| Crystal | Symmetry | Functional | Remark | Energy of mixing from InSiTe3 and InSiS3 in the P-31m structure [meV/atom] |
|---|---|---|---|---|
| In2Si2Te3S3 | Cm | DFT (r2SCAN) | doubtful: it includes the strain energy of another functional's geometry | 21.54 |